Simulation summary

The reaction O-H* + SiMe(NMe2)3 → O-SiMe(NMe2)2* + HNMe2 (first ligand exchange) on OH-terminated α-cristobalite SiO2(101) with 4.9 OH nm⁻² as single silanols (1.63 nm² surface cell) was studied in HSE06-D3(BJ)//r2SCAN+rVV10 with a ωB97M-V cluster correction (remark: r2SCAN+rVV10 missed its lab check on barriers), where its ΔE‡ relative to the adsorbed reactants equals 0.63 eV, its energy of the activated complex with the isolated reactants taken as zero equals -0.44 eV, its transition-state energy relative to the adsorbed products equals 1.06 eV and its overall barrier height including desorption, max(E_j − E_i) over all states i and later states j equals 0.63 eV.

The etch step (*O)Si(OH)3 + H2O(g) → *OH + Si(OH)4(g) (H2O breaking the last Si-O back bond; once the site has reacted with 2 H2O) on NH2/OH/NH-terminated a-Si2N2O (1.7, 3.4 and 3.4 groups/nm², respectively) (reaction site: Si, initial bonds to O: 1.62, 1.62, 1.63 and 1.63 Å, bond broken: 1.62 Å, cell area: 1.18 nm²) was studied in r2SCAN+rVV10 (remark: this method missed its lab check on barriers; its edge-sharing tetrahedra may be unusually reactive; one patch of a glass that a learned potential made; one site of one small amorphous model; the surface is metastable, as it has a lower form), where its reaction barrier measured from the adsorbed initial state equals 1.50 eV, its transition-state energy minus the sum of the isolated reactant energies equals 0.89 eV and its transition-state energy relative to the adsorbed products equals 1.10 eV.

Within HSE06-D3(BJ)//r2SCAN+rVV10 with a ωB97M-V cluster correction, the etch step (*N)2SiF2 + HF(g) → (*N)SiF3 + *NH (HF breaking the Si-N back bond, with a neighbouring group of the surface as the proton's relay; once the site has reacted with 1 HF) on β-phase Si3N4 (10-10) surface functionalized with NH2 at 4.5 groups/nm² and NH at 4.5 groups/nm² (1.32 nm² supercell) (remark: r2SCAN+rVV10 missed its lab check on barriers) is found to have a reaction barrier measured from the adsorbed initial state of 1.60 eV, a transition-state energy minus the sum of the isolated reactant energies of 0.78 eV and a reverse barrier of 1.80 eV.

Within rev-vdW-DF2//r2SCAN+rVV10, the etch step F2(g) → F (on a further Ge) + F (on the site's neighbour Si and a further Ge), with the surface's Si-Ge parted (the first reaction of F2 near the Si-Si back bond of (*Si)2SiF2; once the site has reacted with 1 F2) on Si0.5Ge0.5(100)-(2×1), with one F on each dimer atom (near the site: one Si that starts bonded to Si at 2.33, Ge at 2.39, Ge at 2.39 and Ge at 2.40 Å, 1.22 nm² cell) (remark: r2SCAN+rVV10 missed its lab check on barriers; another bond may react more easily; one random arrangement of the alloy) is found to have a reaction barrier measured from the adsorbed initial state of 0.05 eV, a transition-state energy minus the sum of the isolated reactant energies of -0.09 eV, a reverse barrier of 4.71 eV and an overall reaction barrier, taken as the greatest climb from any state to one after it of 0.05 eV.

Within HSE06-D3(BJ)//r2SCAN+rVV10, the reaction C(CH3)3* → H* + CH2C(CH3)2(g) (β-hydride elimination; the group's β H atom goes to a surface As atom that is two bonds from its site) at the two atoms of one dimer (As-C(CH3)3 and bare As) on otherwise clean AlAs(001)-c(4×4)β (for the centre dimer of a block in a cell of 1.28 nm²) (remark: not checked against measurements; a higher saddle may lie on the way; the saddle covers only part of the step) is found to have a forward activation energy of 1.53 eV and a barrier for the back reaction of the adsorbed products of 0.56 eV.

The reaction AsH2C(CH3)3(g) → AsHC(CH3)3* + H* (dissociative adsorption; AsHC(CH3)3 goes to the In atom and H to the As atom) at a threefold atom at the trench's edge and the dimer atom that it bears (bare In and bare As) on bare InAs(001)-β2(2×4) (surface cell area 2.96 nm²) was studied in RPBE//r2SCAN+rVV10 (remark: r2SCAN+rVV10 missed its lab check on barriers), where its activation energy with respect to the adsorbed reactant equals 0.87 eV, its ΔE‡ measured from the infinitely separated reactants equals 0.84 eV and its reverse barrier equals 0.71 eV.

Within HSE06-D3(BJ)//r2SCAN+rVV10, the reaction CH3* + H* → CH4(g) (recombinative desorption) at two bonded surface atoms (Ga-CH3 and As-H) on otherwise uncovered (110) GaAs at a lateral lattice strain of +3.0% (surface cell area 1.44 nm²) (remark: r2SCAN+rVV10 missed its lab check on barriers; a higher saddle may lie on the way) is found to have a forward activation energy of 1.67 eV and a barrier for the back reaction of the adsorbed products of 1.92 eV.

Within rev-vdW-DF2//r2SCAN+rVV10, the etch step CF4(g) → CF3 (near the surface, with no covalent bond to it) + F (on 1 Ga) (CF4 breaking its C-F bond) on GaP(110) at zero adsorbate coverage (surface unit cell of 1.25 nm²) (remark: not checked against measurements; a spin crossing wasn't calculated) is found to have a reaction barrier with respect to the adsorbed reactant of 1.93 eV, a relative energy of the transition state, with the separated reactants as zero of 1.77 eV and an overall activation barrier (maximum energy increase from any state to a subsequent one) of 1.93 eV.